amorphous SiO2/largely crystalline HfO2 stack with an P–Pa oxide layer, 75% P and 25% Pa by r2SCAN with HSE06's opening (remark: a learned potential made the glass) => calculated electronic band gap of the slab model 4.011 eV
amorphous SnO2 on top of Si by r²SCAN (remark: a learned potential made the glass; this method failed its lab check) => density of the dielectric 6.070 g/cm³, ion-clamped dielectric constant of the insulator 4.115
crystalline Ta3TiN4 on amorphous HfO2 with 7 O/nm² between them by r²SCAN (remark: a learned potential made the glass; this method failed its lab check) => WF_eff 5.016 eV
SiGe(110) [F-43m] covered by CuCl(110) [F-43m], lattice match 2 by r2SCAN+rVV10 with HSE06 band edges (remark: this method missed its lab check) => valence band offset of CuCl with respect to SiGe -0.76 eV, conduction band offset of CuCl with respect to SiGe 0.59 eV
Cr3C2(001) [Pnma]/PbTiO3(100) [Pm-3m] interface by r2SCAN+rVV10 => shortest interfacial contact distance 1.97 Å, interface dipole (ID) 0.85 eV
RuB2 on O-terminated diamond(001) by r2SCAN with HSE06 band edges (remark: this method failed its lab check) => electron Schottky barrier 2.31 eV, hole Schottky barrier 2.98 eV
P2/c GdTaO4(010) on I41/amd HfSiO4(110) by r2SCAN+rVV10 with HSE06 band edges (remark: 4f levels left out) => valence band offset of GdTaO4 with respect to HfSiO4 0.57 eV, conduction band offset of GdTaO4 with respect to HfSiO4 -1.12 eV
amorphous HfO2 with a crystalline TaVN2 metal gate by r²SCAN (remark: a learned potential made the glass) => vacuum work function of the separated metal slab 2.979 eV, work of separation W_sep without relaxation 2.445 J/m^2
amorphous HfO2 with a crystalline Ti3TaC4 metal gate, with 7 interfacial O atoms per nm² by r2SCAN with HSE06 band edges (remark: a learned potential made the glass; doubtful) => hole Schottky barrier 4.141 eV
Im-3m Ta(100) on R-3m AgScO2(01-12) by r2SCAN+rVV10 (remark: this method failed a lab check: work of separation) => W_sep 2.89 J/m^2
HfC/Si(110) interface by r²SCAN => interfacial energy per unit area (γ_int) 1.17 J/m^2
AlP1−xSbx (x = 0.375)/Ge1−xSnx (x = 0.125) heterostructure (substrate: Ge0.90625Sn0.09375(110)) by HSE06+SOC => valence band offset of AlP0.625Sb0.375 with respect to Ge0.875Sn0.125 -1.003 eV, calculated energy gap of AlP0.625Sb0.375 1.420 eV, calculated energy gap of Ge0.875Sn0.125 0.302 eV